DFT results

LaAuSb2 [P4/nmm] / r²SCAN+rVV10 / formation enthalpy -0.87 eV per atom
Ru: the Ru(0001) surface with 1 O and 2 H added, structure 32d49c / DFT (r2SCAN) / energy change from the start -1.10 eV
LiCuSe [P4/nmm] / hybrid DFT (HSE06) / calculated minimum direct band gap 2.02 eV
Cu: the Cu(111) surface with 1 Cl, 2 O and 1 H added, structure 8c61b6 / our DFT code (PBEsol) / energy change from the start -0.69 eV
Mn(OH)2·2H2O [C2/m] / r²SCAN+rVV10 / magnetic moment 0.27 μB/atom
vanadium(II) sulfide [Pmmn], (101) slab / r²SCAN+rVV10 / surface energy 0.95 J/m^2
4H-SiC crystal grown in hydrogen (10^0 bar, 1900 °C, anion share 0.8) with Al incorporated at 10^20.5 cm⁻³ / VASP (PBEsol) (remark: hydrogen from H2 or its compound with the anion, whichever gives it the lower chemical potential) / decimal logarithm of the hole number density per cubic centimetre 20.50 / acceptor ionization energy E_A 0.160 eV / base-10 logarithm of the equilibrium solubility in cm⁻³ 20.40 / supersaturation expressed as a chemical potential difference 0.0856 eV
GaSb:Zn (N_Zn = 10^19.95 cm⁻³, T_growth = 700 °C, anion share = 0) / our DFT code (r²SCAN) (remark: in holes, at the solubility limit) / log₁₀(doping limit/cm⁻³) 20.43
Ge: germanium with 2 N and 1 Si added, in charge state +2, structure 9b9d8d / our DFT code (PBEsol) / energy change from the start -3.61 eV
magnesium difluoride [Pbcn] / DFT (r2SCAN) / theoretical density 3.22 g/cc / energy relative to competing phases 7 meV/atom / cohesive energy 4.98 eV per atom; vs expt.: MgF2 (P42/mnm): density = 3.18 g/cm³ (Irtran-1), cohesive energy = 5.08 eV per atom
2H-barium manganese trioxide [P63/mmc] / r²SCAN+U / magnetic moment 0.00 μB/atom
ScHfTiAl7 [Pmm2] / a learned potential, on a structure that the potential relaxed and DFT didn't / V_MLIP (MLIP-relaxed geometry, not DFT-relaxed) 16.79 Å^3/atom / MLIP formation energy (MLIP-relaxed structure, no DFT relaxation) -0.420 eV per atom / MLP-predicted formation energy with respect to competing phases for a structure relaxed by the MLP only, without DFT 35 meV/atom